Formula	Space group	Method	Lattice constant a [Å]	Lattice constant b [Å]	Lattice constant c [Å]	Density [g/cm³]	Mean distance to the nearest neighbour [Å]	Β of the conventional cell [°]
NaAlP2Se6	C2	HSE06+D3	6.405	11.10	7.217	3.948	2.310	106.2